compound, system, functional, remark, "Ga 1s binding energy shift in the initial-state approximation, relative to the Ga mean in the pristine film [eV]", "ΔEB(Ga 1s, initial state) with respect to the same site in the defect-free cell [eV]"
a-InGaZnO4 cooled at a rate of 3 × 10¹² K/s, "Ga atom (bonded to 4 O; 2.44 Å from the defect) at an O vacancy holding two H (charge 0; as two H on metals; the missing O was bonded to 3 Ga; nearest metals Ga at 1.6 Å, Ga at 2.1 Å, Ga at 2.8 Å, Ga at 2.9 Å and Zn at 3.3 Å)", r2SCAN, not checked against measurements; a learned potential made the glass; includes a lasting rearrangement of the glass; with the core hole its sign may differ, -0.05, -0.10